Simulation summary

1. substitutional strontium at the Hf site in the 180° polarization domain wall lying on (100) in Pca2_1 HfO₂, tetragonal mode preserved across the wall, polar layers in registry, charge state -2, defect at (0, 0, 0) in the nonpolar parent cell, one defect per 51 Å² of wall, wall motion with O remaining inside its cation tetrahedron: HSE06 on r²SCAN+rVV10 geometries (remark: not checked against measurements; depends on the cell's width) barrier for the same area of wall without the defect 0.337 eV
2. HfZrO4 (space group Cmmm), interstitial Mg, with the pure elements as reservoirs: rev-vdW-DF2 with HSE06 band edges (remark: a lower state may be missing; not checked against measurements) formation energy with Fermi level in mid gap -1.75 eV, most stable charge with Fermi level in mid gap 2 e
3. orthorhombic TiSi₂ (space group Fddd), silver impurity atoms dissolved, chemical potentials bounded by the elemental phases or spontaneous vacancy formation, competing compounds not considered: PBEsol on r²SCAN geometries (remark: the same calculation in r2SCAN missed its lab check; this route is in doubt) equilibrium activation energy of diffusion by Ti vacancies, from its most stable site (Ti-rich) 9.92 eV, equilibrium activation energy of diffusion by Ti vacancies, from its most stable site (Si-rich) 5.94 eV
4. breaking of the Ge-O bond in a cluster model of GeO₂, GeCl₃-OGeH₃, on reaction with HCl in the aqueous phase, 1 M pre-complexed etchant, +3 explicit H2O, associative route, alternative to the lowest route found: PBE0-D3(BJ)/SMD//B3LYP-D4 (remark: this method missed its lab check) Gibbs energy barrier at 25 °C (largest rise from the reactants or any minimum reached first) 59.0 kJ/mol
5. C₆H₈NO₆⁻(aq), singlet, protonated at amine N and carboxyl O; ligand, in any protonation state: nitrilotriacetate: B3LYP-D4/C-PCM with no outer waters O-H bond length of the most positive H 0.977 Å, zero-point energy 405.1 kJ/mol
6. gas-phase reaction SnCp2 + H2O → SnCp(OH) + CpH: PBE0-D3(BJ) (remark: not checked against measurements) reaction enthalpy at 298 K 31.9 kJ/mol, reaction entropy at 298 K and 1 bar 35 J/(mol K)
7. WSi₂(110)/Pca2_1-ZrO₂(001)/WSi₂(110) heterostructure under short-circuit boundary conditions, 8 cation planes thick, tetragonal WSi2 strained to fit the film, abrupt single-domain model, polarization counted from cubic fluorite: TASK on r²SCAN+rVV10 geometries (remark: the same calculation in HSE06 missed its lab check; the electrode is strained by up to 7.2%) electron barrier (interface that the polarization points away from) 1.61 eV, electron barrier (interface that the polarization points toward) 2.41 eV, hole barrier (interface that the polarization points away from) 3.52 eV, hole barrier (interface that the polarization points toward) 2.73 eV
8. Hf₀.₅Zr₀.₅O₂ in the tetragonal P42/nmc structure with Ga replacing 6.25% of the cations and F replacing 3.12% of the anions, zero external stress, random alloy modelled by one Hf₁₅Zr₁₅Ga₂O₆₂F₂ SQS: PBEsol (remark: not checked against measurements; the tetragonal cell is distorted, and is tetragonal only on average; the atoms moved further after the cell was relaxed, which leaves some stress) shortest edge of the pseudocubic cell 5.056 Å, middle edge of the pseudocubic cell 5.059 Å, longest edge of the pseudocubic cell 5.192 Å
9. NH3 adsorbed on fluorinated monoclinic HfO2(001), with 7.6 bridging F per nm², coverage 0.95 per nm², intact: r²SCAN+rVV10 (remark: one of several forms of this termination; the surface is metastable, as it has a lower form) net Bader charge on the adsorbate 0.11 e, vacuum level shift on adsorption -0.82 eV
10. TiAl3 (space group I4/mmm), Ta migration by the vacancy mechanism, on Al's site, paired with a vacancy of Al, rich limits set by the pure elements or spontaneous vacancies, ignoring other compounds: optB86b-vdW on r²SCAN geometries (remark: the same calculation in r2SCAN missed its lab check; a lower, disordered structure isn't counted; an upper bound; diffusion in real samples may be far faster) activation energy of diffusion with equilibrium vacancies (Ti-rich) 2.84 eV, activation energy of diffusion with equilibrium vacancies (Al-rich) 3.38 eV
11. an O vacancy near the interface of orthorhombic Hf0.5Zr0.5O2(100) on amorphous SiO2, 0.3 Å into the orthorhombic Hf0.5Zr0.5O2 from interface 1, at a site bonded to 1 Hf + 1 Si + 1 Zr: TASK (remark: one site in one model; shallow levels aren't counted) stable charge with the Fermi level at the VBM of orthorhombic Hf0.5Zr0.5O2 2 e, stable charge with the Fermi level at the CBM of orthorhombic Hf0.5Zr0.5O2 -2 e
12. hydrogenated a-SiCN containing 21 atom % H (Si₄₆N₃₂C₂₆H₂₈ supercell), reaction Si-C + NH3 → Si-NH2 + H-C of one molecule with one Si-C bond, attack at the Si of one SiN2C2 unit, 1.91 Å bond picked for low final-state energy, leaving C attached to 1 H and 3 Si at 84°, 114° and 122° to this bond: r²SCAN+rVV10 (remark: barely checked against measurements; the glass is a bond-switching model; this glass's gap and easiest reactions may be those of defects; probably about 0.2 eV too low, to judge by coupled cluster on molecules) transition-state energy (relative to the free gas and the empty glass) 1.27 eV, activation barrier (from the molecule's lowest state beside the bond) 0.74 eV
13. bare GaN(101̄0) surface, surface Ga atom (bonded to 3 N, and to N of the adsorbate; level with the adsorbate-free surface's top heavy atom; Ga-N 1.87 to 1.98 Å, Ga-adsorbate N 2.04 Å; one of 2 alike) beside the adsorbed product of the step Hf(NMe2)4 → Hf(NMe2)3* + NMe2*, at a coverage of 1.01/nm²: PBEsol ΔSCF on r²SCAN+rVV10 geometries (remark: its lab check passed, but had no case like this; its calibration, in a metal, may not carry over; the product may have lower forms) core-level Ga 2p3/2 binding energy (from the vacuum level of the adsorbate-free surface, calibrated to one measured line) 1121.55 eV
14. single gas-phase pair of neutral He atoms, collision treated classically, repulsive wall only, lowest state found, as a function of relative translational energy: scalar-relativistic CCSD(T) (remark: the same calculation in r2SCAN missed its lab check on noble gases' repulsion below 80 eV; less sure, as one determinant describes the pair poorly) momentum-transfer cross section (at 100 eV) 0.310 Å², momentum-transfer cross section (at 300 eV) 0.0827 Å²
15. process CH₄(g) + e⁻ → CH₃(g) + H⁺(g) + 2e⁻: B2GP-PLYP-D3(BJ)//ωB97X-D3(BJ) (remark: this method's mean absolute error is over its lab check's limit) thermochemical threshold energy at 0 K 17.94 eV
16. hexagonal Be (space group P6₃/mmc), mode I cleavage on (101̄1), split where the atomic layer spacing is 1.43 Å: r2SCAN traction (at a rigid opening of 0.15 Å) 18.6 GPa, traction (at a rigid opening of 0.3 Å) 29.9 GPa, traction (at a rigid opening of 0.45 Å) 35.6 GPa, traction (at a rigid opening of 0.6 Å) 37.8 GPa, traction (at a rigid opening of 0.8 Å) 34.3 GPa, traction (at a rigid opening of 1.05 Å) 21.5 GPa